Simulation summary

Q: What does r²SCAN+rVV10 give for CH2BN in Pmm2, No. 25?
A: The net moment is 0.0 μB per atom.

Q: What does r2SCAN meta-GGA give for SnAlTa6 in Pm-3, No. 200?
A: The net moment is 0.0 μB per atom.

Q: What does r2SCAN meta-GGA give for AlZn4Cu5 in P4/m, No. 83?
A: The net moment is 0.0 μB per atom.

Task: estimate the r2SCAN meta-GGA result for BiTa3S6 in P-62m.
Answer: net moment 0.0 μB per atom